{"formula": "monoclinic Sn₄Se₃S", "sg": "Cm", "xc": "mBEEF", "remark": "doubtful: it includes the strain energy of another functional's geometry", "ΔE_mix vs. Cmcm SnSe and Cmcm SnS [meV/atom]": 0.387}
{"formula": "monoclinic Sn₄SeS₃", "sg": "Cm", "xc": "LDA", "remark": "doubtful: it includes the strain energy of another functional's geometry", "ΔE_mix vs. Cmcm SnSe and Cmcm SnS [meV/atom]": 7.426}